Calculated properties

formula & symmetry & case & functional & result \\
\hline
RhNbO4 & I41md & - & DFT (r2SCAN) & density 6.41 g/cm³; energy above competing phases 12 meV/atom; cohesive energy 5.94 eV/atom \\
LaNi2Zn5 & Immm & - & DFT (r2SCAN) & mean energy of a set of vacancies 1.19 eV \\
Ti8C3N4 & P1 & - & DFT (r2SCAN) & shear modulus 172 GPa; Young's modulus 418 GPa \\
monoclinic Sn1 Sr1 Te2 & Pm & temperature: 300, doping: 20 & DFT (r2SCAN) & complexity factor with 10²⁰ electrons per cm³ at 300 K 1.9; ratio of the best axis's peak power factor with electrons at 300 K to the worst axis's at that doping 4.5; complexity factor with 10²⁰ holes per cm³ at 300 K 3.1; ratio of the best axis's peak power factor with holes at 300 K to the worst axis's at that doping 13.8 \\
hexagonal Ho1 Ir1 Pb1 & P-62m & Vac(Ho)⁰ defect, in the holmium-rich limit & DFT (r2SCAN) & formation energy 3.9 eV \\
tetragonal Ba1 Sb2 Sn1(301) & I4/mcm & - & r2SCAN+rVV10 & surface energy 0.6 J/m² \\
CaAgTlIn & P21/m & - & DFT (r2SCAN) & shear modulus 19 GPa; Young's modulus 49 GPa \\
tetragonal Ca1 Cs1 Sb1 & P4/nmm & - & hybrid DFT (HSE06) & calculated least direct gap 2.52 eV; calculated band gap with spin-orbit coupling 2.25 eV \\
tetragonal Au3 Cu1 Ti4 & P4mm & - & DFT (r2SCAN) & density 10.84 g/cm³ \\
rhombohedral N40 Y17 Zr20 & R-3m & - & DFT-PBEsol & shear modulus 124 GPa; Young's modulus 309 GPa \\
cubic N3 Pt6 Ru3 Ti7 & Pm-3m & - & DFT (r2SCAN) & formation energy -1.2 eV per atom \\
Ni4GaSi7 & I41/a & - & DFT (r2SCAN) & shear modulus 74 GPa; Young's modulus 193 GPa \\
orthorhombic O4 Se1 Zn1 & Pnma & - & r2SCAN+rVV10 & mean electron effective mass 0.44 electron masses \\
Sr2CoScPO3 & P4/nmm & - & DFT (r2SCAN) & bulk modulus 106 GPa \\
trigonal Al2 S7 Se4 Ti2 Zr2 & P-3m1 & - & vdW-DF3-opt2 & volume 21 Å³ per atom \\
triclinic Lu4 O12 Sn3 & P-1 & - & hybrid DFT (HSE06) & calculated least direct gap 4.40 eV \\